First-principles data

a-InGaZnO (In:Ga:Zn = 10:1:1), In atom (bonded to 5 O; 3.24 Å from the defect) at interstitial H (charge +1; as a hydroxyl; nearest metals In at 2.7 Å, In at 2.7 Å, In at 2.7 Å, In at 3.2 Å and In at 3.2 Å)
functional: DFT-r2SCAN
remark: such values missed their lab check, which had only other elements; a learned potential made the glass; the structure isn't a minimum in HSE06
¹¹⁵In NQCC (C_Q): 251 MHz
asymmetry parameter η of the electric field gradient tensor: 0.77

amorphous In-Zn oxide (In:Zn = 1:1), In atom (neighbours O at 2.13, 2.15, 2.21, 2.22 and 2.28 Å; H at 1.93 Å; nearest metal Zn at 3.13 Å; 1.92 Å from the defect) at an O vacancy holding one H (charge +1; as H on metal; the missing O was bonded to 3 In; nearest metals In at 1.9 Å, In at 2.3 Å, In at 2.6 Å, Zn at 3.3 Å and Zn at 3.3 Å)
functional: HSE06 on r2SCAN geometries
remark: such values missed their lab check, which had only other elements; a learned potential made the glass; includes a lasting rearrangement of the glass
¹¹⁵In NQCC (C_Q): 156 MHz
asymmetry parameter η of the electric field gradient tensor: 0.36

amorphous phase of InGaZnO4 (3 K/ps quench), In atom (bonded to 6 O; 3.44 Å from the defect) at an O vacancy with one H 2.3 Å away (charge -1; as H on metal; the missing O was bonded to 2 In and 1 Ga; the metals nearest to the vacant site are Ga at 1.4 Å, In at 1.8 Å, In at 2.2 Å, Ga at 3.3 Å and Zn at 3.5 Å)
functional: HSE06 on r2SCAN geometries
remark: such values missed their lab check, which had only other elements; a learned potential made the glass; metals trap two of the electrons, and in HSE06 such forms are almost never as stable as charge +1
¹¹⁵In NQCC (C_Q): 141 MHz

amorphous In-Ga oxide (In:Ga = 2:1), In atom (bonded to 5 O at 2.07 to 2.24 Å), defect-free, quenched sample 4
functional: r2SCAN with semicore states
remark: such values missed their lab check, which had only other elements; a learned potential made the glass
¹¹⁵In NQCC (C_Q): 305 MHz

a-InGaZnO (In:Ga:Zn = 3:2:1), In atom (bonded to 5 O; to 6 O without the defect; 3.70 Å from the defect) at an O vacancy holding two H (charge +2; as one H on metal and a hydroxyl; the missing O was bonded to 1 In, 1 Ga and 1 Zn; nearest metals Zn at 1.9 Å, Ga at 1.9 Å, In at 2.3 Å, Ga at 3.3 Å and In at 3.7 Å)
functional: LAK on r2SCAN geometries
remark: such values missed their lab check, which had only other elements; a learned potential made the glass
¹¹⁵In NQCC (C_Q): 131 MHz

amorphous In-Ga oxide (In:Ga = 1:1), In atom (bonded to 6 O; 3.29 Å from the defect) at interstitial H (charge -1; as a hydroxyl; nearest metals Ga at 2.6 Å, In at 2.7 Å, In at 2.9 Å, In at 2.9 Å and Ga at 2.9 Å)
functional: DFT-r2SCAN
remark: such values missed their lab check, which had only other elements; a learned potential made the glass; metals trap two of the electrons, and in HSE06 such forms are almost never as stable as charge +1
¹¹⁵In NQCC (C_Q): 248 MHz
asymmetry parameter η of the electric field gradient tensor: 0.25

amorphous In-Ga-Zn oxide (In:Ga:Zn = 2:3:1), In atom (bonded to 6 O; to 5 O without the defect; 3.56 Å from the defect) at an O vacancy with one H 3.4 Å away (charge -1; as H on metal; the missing O was bonded to 2 In, 1 Ga and 1 Zn; the metals nearest to the vacant site are In at 1.5 Å, In at 1.8 Å, In at 2.6 Å, In at 2.8 Å and Ga at 3.4 Å)
functional: LAK on r2SCAN geometries
remark: such values missed their lab check, which had only other elements; a learned potential made the glass; metals trap two of the electrons, and in HSE06 such forms are almost never as stable as charge +1
¹¹⁵In NQCC (C_Q): 169 MHz

amorphous InZnO_x (In/Zn = 2/1), In atom (bonded to 6 O at 2.16 to 2.23 Å), defect-free, melt-quenched sample 5
functional: r2SCAN with semicore states
remark: such values missed their lab check, which had only other elements; a learned potential made the glass
¹¹⁵In NQCC (C_Q): -163 MHz

In2O3 (amorphous), In atom (bonded to 6 O at 2.09 to 2.36 Å) (the higher in coupling of 2 such), defect-free, melt-quenched sample 5
functional: r2SCAN with semicore states
remark: such values missed their lab check, which had only other elements; a learned potential made the glass
¹¹⁵In NQCC (C_Q): 190 MHz

amorphous In-Ga-Zn oxide (In:Ga:Zn = 3:1:1), In atom (bonded to 6 O at 2.16 to 2.34 Å), defect-free, quenched sample 6
functional: LAK on r2SCAN geometries
remark: such values missed their lab check, which had only other elements; a learned potential made the glass; the sign means little, as η is near 1
¹¹⁵In NQCC (C_Q): 104 MHz

amorphous InGaO_x (In/Ga = 1/5), In atom (bonded to 6 O; 3.68 Å from the defect) at an O vacancy holding one H (charge +1; as H on metal; the missing O was bonded to 3 Ga; nearest metals Ga at 2.0 Å, Ga at 2.1 Å, Ga at 2.2 Å, In at 3.5 Å and In at 3.7 Å)
functional: HSE06 on r2SCAN geometries
remark: such values missed their lab check, which had only other elements; a learned potential made the glass
¹¹⁵In NQCC (C_Q): -229 MHz

a-InGaZnO (In:Ga:Zn = 4:1:1), In atom (bonded to 6 O; 2.97 Å from the defect) (the higher in coupling of 2 such) at interstitial H (charge -1; as a hydroxyl; nearest metals Zn at 2.4 Å, In at 2.5 Å, Zn at 2.7 Å, In at 2.8 Å and In at 3.0 Å)
functional: HSE06 on r2SCAN geometries
remark: such values missed their lab check, which had only other elements; a learned potential made the glass; it may ionize in a larger cell; metals trap two of the electrons, and in HSE06 such forms are almost never as stable as charge +1
¹¹⁵In NQCC (C_Q): 199 MHz

amorphous InGaO_x (In/Ga = 3/1), In atom (bonded to 6 O; 3.15 Å from the defect) at interstitial H (charge +1; as a hydroxyl; nearest metals In at 2.4 Å, In at 2.4 Å, In at 2.8 Å, In at 2.9 Å and In at 2.9 Å)
functional: LAK on r2SCAN geometries
remark: such values missed their lab check, which had only other elements; a learned potential made the glass
¹¹⁵In NQCC (C_Q): -278 MHz

a-InGaZnO (In:Ga:Zn = 2:1:3), In atom (bonded to 5 O at 2.05 to 2.20 Å), defect-free, melt-quenched sample 6
functional: LAK on r2SCAN geometries
remark: such values missed their lab check, which had only other elements; a learned potential made the glass
¹¹⁵In NQCC (C_Q): 205 MHz

amorphous InZnO_x (In/Zn = 1/2), In atom (bonded to 5 O; to 6 O without the defect; 2.23 Å from the defect) at an O vacancy (charge +2; the missing O was bonded to 2 In and 2 Zn; nearest metals Zn at 1.7 Å, In at 2.2 Å, In at 2.3 Å, Zn at 2.9 Å and Zn at 3.2 Å)
functional: DFT-r2SCAN
remark: such values missed their lab check, which had only other elements; a learned potential made the glass
¹¹⁵In NQCC (C_Q): 218 MHz
asymmetry parameter η of the electric field gradient tensor: 0.30

amorphous InZnO_x (In/Zn = 5/1), In atom (bonded to 6 O; 3.73 Å from the defect) at interstitial H (charge -1; as H on metal; nearest metals In at 1.8 Å, In at 1.9 Å, In at 2.1 Å, Zn at 3.1 Å and In at 3.4 Å)
functional: DFT-r2SCAN
remark: such values missed their lab check, which had only other elements; a learned potential made the glass; the structure isn't a minimum in HSE06; usually not the lowest form at this charge; the sign means little, as η is near 1
¹¹⁵In NQCC (C_Q): 161 MHz
asymmetry parameter η of the electric field gradient tensor: 0.94

amorphous InGaO_x (In/Ga = 1/2), In atom (bonded to 6 O; 2.95 Å from the defect) at interstitial H (charge -1; as H on metal; nearest metals Ga at 1.6 Å, In at 2.1 Å, Ga at 2.8 Å, Ga at 2.8 Å and Ga at 2.8 Å)
functional: DFT-r2SCAN
remark: such values missed their lab check, which had only other elements; a learned potential made the glass; usually not the lowest form at this charge
¹¹⁵In NQCC (C_Q): -285 MHz
asymmetry parameter η of the electric field gradient tensor: 0.83

a-InGaZnO (In:Ga:Zn = 5:1:3), In atom (bonded to 6 O at 2.09 to 2.42 Å), defect-free, melt-quenched sample 5
functional: LAK on r2SCAN geometries
remark: such values missed their lab check, which had only other elements; a learned potential made the glass
¹¹⁵In NQCC (C_Q): -229 MHz

amorphous In-Ga-Zn oxide (In:Ga:Zn = 1:4:1), In atom (bonded to 5 O at 2.11 to 2.22 Å), defect-free, quenched sample 7
functional: r2SCAN with semicore states
remark: such values missed their lab check, which had only other elements; a learned potential made the glass
¹¹⁵In NQCC (C_Q): 299 MHz

amorphous In-Ga-Zn oxide (In:Ga:Zn = 1:1:2), In atom (bonded to 6 O; 3.54 Å from the defect) at interstitial H (charge -1; as H on metal; nearest metals Zn at 1.6 Å, Ga at 1.7 Å, Ga at 3.5 Å, In at 3.5 Å and In at 3.6 Å)
functional: DFT-r2SCAN
remark: such values missed their lab check, which had only other elements; a learned potential made the glass; usually not the lowest form at this charge
¹¹⁵In NQCC (C_Q): 259 MHz
asymmetry parameter η of the electric field gradient tensor: 0.46